Calculations on Ir₄Rh₃Co in C2/m with DFT (r2SCAN) yield a net magnetization of 0.00 μ_B/atom.
Calculations on CuMnSrGe₂ in I4̄m2 with DFT (r2SCAN) yield a net magnetization of 0.00 μ_B/atom.
Calculations on Cr2Cu3Sb4 in P63/mmc with DFT (r2SCAN) yield a net magnetization of 0.00 μ_B/atom.
Calculations on ScMnLiCl₆ in P3̄1c with r2SCAN+U yield a net magnetization of 0.00 μ_B/atom.
With DFT (r2SCAN), we obtain for U₃PaCs₂O₁₂ in R3̄m a net magnetization of 0.06 μ_B/atom.
With r2SCAN+rVV10, we obtain for OsCl₂F₂ in Cmmm a net magnetization of 0.00 μ_B/atom.
With DFT (r2SCAN), we obtain for AlW4S8 in F-43m a net magnetization of 0.08 μ_B/atom.
With DFT (r2SCAN), we obtain for In2CrZr2S6 in C2/m a net magnetization of 0.00 μ_B/atom.